reaction C6H6* → cyclo[CCHCHCHCHCH]* + H* on Si-terminated tetragonal WSi2(112) by rev-vdW-DF2 → C-H bond length in the transition state (breaking bond) 1.38 angstrom, TS imaginary mode frequency with a frozen slab (absolute value) 906 1/cm, net adsorbate charge at the transition state from Bader analysis -0.52 e, ZPVE correction to the forward barrier height -0.17 eV
the reaction cyclo[CCCH2CH2CHCHCH2CH]* → cyclo[CCCH2CHCHCHCH2CH]* + H* on Rh(211) by rev-vdW-DF2 → C-H bond length in the transition state (breaking bond) 1.36 angstrom, TS imaginary mode frequency with a frozen slab (absolute value) 431 1/cm, net adsorbate charge at the transition state from Bader analysis -0.36 e, ZPVE correction to the forward barrier height -0.16 eV
surface reaction CH₃C(O)NC_ads → CH₂C(O)NC_ads + H_ads on single-crystal Ni(111) by rev-vdW-DF2 → C-H bond length in the transition state (breaking bond) 1.47 angstrom, TS imaginary mode frequency with a frozen slab (absolute value) 843 1/cm, net adsorbate charge at the transition state from Bader analysis -0.91 e, ZPVE correction to the forward barrier height -0.19 eV
surface reaction CH₂N_ads → HCN_ads + H_ads on NiAl(110), Al/Ni termination by rev-vdW-DF2 → C-H bond length in the transition state (breaking bond) 1.49 angstrom, TS imaginary mode frequency with a frozen slab (absolute value) 763 1/cm, net adsorbate charge at the transition state from Bader analysis -1.69 e, ZPVE correction to the forward barrier height -0.17 eV
reaction CH3C(CH2)CH2* → tmm* + H* on Mo/N-terminated β-Mo2N(001), tmm: trimethylenemethane by rev-vdW-DF2 → C-H bond length in the transition state (breaking bond) 1.56 angstrom, TS imaginary mode frequency with a frozen slab (absolute value) 905 1/cm, net adsorbate charge at the transition state from Bader analysis -0.90 e, ZPVE correction to the forward barrier height -0.17 eV
elementary step cyclo[CCH₂CCHCHCHCHCH]* → cyclo[CCCH₂CCHCHCHCH]* + H* over Si-terminated PtSi(011) (lattice parameters b < a < c) by rev-vdW-DF2 → C-H bond length in the transition state (breaking bond) 1.70 angstrom, TS imaginary mode frequency with a frozen slab (absolute value) 1114 1/cm, net adsorbate charge at the transition state from Bader analysis -1.49 e, ZPVE correction to the forward barrier height -0.19 eV
C₆H₆* + O* → cyclo[CCHCHCHCHCH]* + OH* on the Ru(101̄1) surface by rev-vdW-DF2 → C-H bond length in the transition state (breaking bond) 1.44 angstrom, r(H···O) of the newly forming bond in the transition structure 1.19 angstrom, TS imaginary mode frequency with a frozen slab (absolute value) 1273 1/cm, net adsorbate charge at the transition state from Bader analysis -1.33 e, ZPVE correction to the forward barrier height -0.15 eV
the reaction CH3CH2CH2* → CH3CH2CH* + H* on Ni/Si-terminated NiSi(010) (axes b < a < c) by rev-vdW-DF2 → C-H bond length in the transition state (breaking bond) 1.96 angstrom, TS imaginary mode frequency with a frozen slab (absolute value) 552 1/cm, net adsorbate charge at the transition state from Bader analysis -1.20 e, ZPVE correction to the forward barrier height -0.19 eV
CH₃C(CH₃)NCCH₃* → CH₃C(CH₂)NCCH₃* + H* on the Al-terminated θ-CuAl₂(001) surface by rev-vdW-DF2 → C-H bond length in the transition state (breaking bond) 1.76 angstrom, TS imaginary mode frequency with a frozen slab (absolute value) 652 1/cm, net adsorbate charge at the transition state from Bader analysis -2.23 e, ZPVE correction to the forward barrier height -0.20 eV
reaction IrCp(CO)2* + O* → Ir(cyclo[CCHCHCHCH])(CO)2* + OH* on Ir(111) by rev-vdW-DF2 → C-H bond length in the transition state (breaking bond) 1.34 angstrom, r(H···O) of the newly forming bond in the transition structure 1.28 angstrom, TS imaginary mode frequency with a frozen slab (absolute value) 1363 1/cm, net adsorbate charge at the transition state from Bader analysis -0.69 e, ZPVE correction to the forward barrier height -0.14 eV
the reaction C2H5* → C2H4* + H* on Al/Sc-terminated Al3Sc(111) by rev-vdW-DF2 → C-H bond length in the transition state (breaking bond) 1.54 angstrom, TS imaginary mode frequency with a frozen slab (absolute value) 830 1/cm, net adsorbate charge at the transition state from Bader analysis -0.69 e, ZPVE correction to the forward barrier height -0.15 eV
the reaction Ni(CH2CHCH2)2* → Ni(CH2CHCH2)(CH2CHCH)* + H* on Ni-terminated δ-Ni2Si(100) (axes b < a < c) by rev-vdW-DF2 → C-H bond length in the transition state (breaking bond) 1.81 angstrom, TS imaginary mode frequency with a frozen slab (absolute value) 675 1/cm, net adsorbate charge at the transition state from Bader analysis -0.57 e, ZPVE correction to the forward barrier height -0.14 eV
reaction WCp2* + O* → W(cyclo[CCHCHCHCH])(Cp)* + OH* on W(110) by rev-vdW-DF2 → C-H bond length in the transition state (breaking bond) 1.58 angstrom, r(H···O) of the newly forming bond in the transition structure 1.16 angstrom, TS imaginary mode frequency with a frozen slab (absolute value) 1060 1/cm, net adsorbate charge at the transition state from Bader analysis -2.09 e, ZPVE correction to the forward barrier height -0.10 eV
surface reaction CH₂OH_ads → CHOH_ads + H_ads on single-crystal Pt(111) by rev-vdW-DF2 → C-H bond length in the transition state (breaking bond) 1.44 angstrom, TS imaginary mode frequency with a frozen slab (absolute value) 767 1/cm, net adsorbate charge at the transition state from Bader analysis 0.17 e, ZPVE correction to the forward barrier height -0.16 eV
the reaction CH3CH2C* → CH3CHC* + H* on N-terminated ε-TaN(10-11) by rev-vdW-DF2 (remark: the barrier may be too low, as DFT didn't follow the whole path) → C-H bond length in the transition state (breaking bond) 1.86 angstrom, TS imaginary mode frequency with a frozen slab (absolute value) 358 1/cm, net adsorbate charge at the transition state from Bader analysis -1.24 e, ZPVE correction to the forward barrier height -0.12 eV
elementary step CH₃CCHC(CH₂)O* + O* → CH₃CCHC(CH)O* + OH* on Mo(321) by rev-vdW-DF2 → C-H bond length in the transition state (breaking bond) 1.54 angstrom, r(H···O) of the newly forming bond in the transition structure 1.27 angstrom, TS imaginary mode frequency with a frozen slab (absolute value) 1490 1/cm, net adsorbate charge at the transition state from Bader analysis -2.85 e, ZPVE correction to the forward barrier height -0.17 eV
the reaction cyclo[CH2CHCHCHCHCH]* → C6H6* + H* on N/Ti-terminated TiN(100) by rev-vdW-DF2 → C-H bond length in the transition state (breaking bond) 1.69 angstrom, TS imaginary mode frequency with a frozen slab (absolute value) 630 1/cm, net adsorbate charge at the transition state from Bader analysis -0.53 e, ZPVE correction to the forward barrier height -0.12 eV
cleavage of hydrogen from surface-bound CHCC, with CCC and H both staying adsorbed, on Al₃Ta(110) terminated by aluminum by rev-vdW-DF2 → C-H bond length in the transition state (breaking bond) 1.65 angstrom, TS imaginary mode frequency with a frozen slab (absolute value) 1087 1/cm, net adsorbate charge at the transition state from Bader analysis -3.02 e, ZPVE correction to the forward barrier height -0.15 eV
CH₃NH₂(ads) → CH₂NH₂(ads) + H(ads) on HfSi(210) (Si termination, b < c < a setting) by rev-vdW-DF2 → C-H bond length in the transition state (breaking bond) 1.71 angstrom, TS imaginary mode frequency with a frozen slab (absolute value) 927 1/cm, net adsorbate charge at the transition state from Bader analysis -0.43 e, ZPVE correction to the forward barrier height -0.19 eV
reaction Me-amd* → CH3NC(CH2)NCH3* + H* on Si-terminated MnP-type RhSi(011) (axes b < a < c), Me-amd: N,N'-dimethylacetamidinate by rev-vdW-DF2 → C-H bond length in the transition state (breaking bond) 1.58 angstrom, TS imaginary mode frequency with a frozen slab (absolute value) 565 1/cm, net adsorbate charge at the transition state from Bader analysis -1.18 e, ZPVE correction to the forward barrier height -0.21 eV
surface reaction CH₂N_ads → HCN_ads + H_ads on CoSi(100), Co/Si termination by rev-vdW-DF2 → C-H bond length in the transition state (breaking bond) 1.64 angstrom, TS imaginary mode frequency with a frozen slab (absolute value) 523 1/cm, net adsorbate charge at the transition state from Bader analysis -0.39 e, ZPVE correction to the forward barrier height -0.22 eV
dissociation of adsorbed C₂H₆ into adsorbed C₂H₅ and an adsorbed H atom on Al-terminated γ-TiAl(110) by rev-vdW-DF2 → C-H bond length in the transition state (breaking bond) 1.57 angstrom, TS imaginary mode frequency with a frozen slab (absolute value) 1333 1/cm, net adsorbate charge at the transition state from Bader analysis -0.74 e, ZPVE correction to the forward barrier height -0.18 eV
surface reaction CH₂NH_ads → CHNH_ads + H_ads on single-crystal Cu(111) by rev-vdW-DF2 → C-H bond length in the transition state (breaking bond) 1.58 angstrom, TS imaginary mode frequency with a frozen slab (absolute value) 1031 1/cm, net adsorbate charge at the transition state from Bader analysis -0.37 e, ZPVE correction to the forward barrier height -0.20 eV
surface reaction C₂H₅_ads → CH₃CH_ads + H_ads on RhAl(110), Al/Rh termination by rev-vdW-DF2 → C-H bond length in the transition state (breaking bond) 1.68 angstrom, TS imaginary mode frequency with a frozen slab (absolute value) 711 1/cm, net adsorbate charge at the transition state from Bader analysis -0.41 e, ZPVE correction to the forward barrier height -0.15 eV